gallium mononitride, interstitial W atom, charge +2, spin 1, about Cs symmetry, nucleus: Ga with 4 N at 1.93 to 2.00 Å, 4.54 Å from the atom with the most spin / r2SCAN on HSE06 geometries / quadrupole coupling eQVzz/h of ⁶⁹Ga 17.1 MHz / net spin on the atom (in its Voronoi cell) 0.015 electrons
β-Ga2O3 (C2/m), N on O's site next to Zn on Ga's site, charge +3, spin 1/2, on the Ga site with 4 O at a mean 1.84 Å and the O site with 3 Ga at a mean 1.91 Å, about Cs symmetry, nucleus: Ga with 4 O at 1.78 to 1.97 Å, 2.64 Å from the atom with the most spin, mean of 2 alike / r2SCAN on HSE06 geometries / quadrupole coupling eQVzz/h of ⁶⁹Ga 44.1 MHz / net spin on the atom (in its Voronoi cell) 0.012 electrons